## MgZr3Ni8 (space group R3m)
r²SCAN results
total magnetic moment per atom: 0.00 μB/atom

## InPbBi (space group I41md)
r2SCAN+rVV10 results
total magnetic moment per atom: 0.00 μB/atom

## calcium metaborate(I)
HSE06 results
total magnetic moment per atom: 0.00 μB/atom

## Cs3(P2O2F10)(PF6) (space group P-1)
r2SCANh results
total magnetic moment per atom: 0.00 μB/atom

## Li2TlBi (space group Fm-3m)
r²SCAN results
total magnetic moment per atom: 0.00 μB/atom

## Ba$_2$AgBi (space group #225)
HSEsol results
total magnetic moment per atom: 0.00 μB/atom

## Mg$_4$BeSi$_{10}$O$_{25}$ (space group #37)
r²SCAN results
total magnetic moment per atom: 0.00 μB/atom

## ditantalum nitride (space group #194)
r²SCAN results
total magnetic moment per atom: 0.00 μB/atom

## Cs2NaPt3IrTe6 (space group R-3m)
r2SCAN+rVV10 results
total magnetic moment per atom: 0.00 μB/atom

## NaCaCu$_2$O$_4$ (space group #139)
r²SCAN results
total magnetic moment per atom: 0.00 μB/atom

## HgNiMn$_2$O$_6$ (space group #148)
r2SCAN+U results
remark: the magnetic order is undecided
total magnetic moment per atom: 0.40 μB/atom

## Zr$_4$InB$_7$ (space group #164)
PBEsol results
total magnetic moment per atom: 0.00 μB/atom

## CdZn$_2$MoN$_4$ (space group #31)
r²SCAN results
total magnetic moment per atom: 0.00 μB/atom

## Zn$_2$TiGeN$_4$ (space group #82)
r²SCAN results
total magnetic moment per atom: 0.00 μB/atom

## Al$_2$Si$_2$O$_7$ (space group #14)
r²SCAN results
total magnetic moment per atom: 0.00 μB/atom

## aluminum diboride (space group #63)
r²SCAN results
total magnetic moment per atom: 0.00 μB/atom